First-principles data

DD-PBE0 on HSE06 geometries gives the O–P complex (Oᵢ–P_C) in 4H-carborundum in #186 (4H polytype, charge 0, spin 1/2, on the quasi-cubic site of C, about C1 symmetry, nucleus: Si with 1 O at 1.62 Å and 3 C at 1.85 to 1.89 Å, with the most spin) (remark: this charge is never the stable one; probably depends on the cell's size; sensitive to the k-mesh; the isotropic part lacks core polarization) a ²⁹Si isotropic hyperfine coupling constant of -102 MHz and an A_dip(²⁹Si) (A∥ = A_iso + 2A_dip) of -14.4 MHz.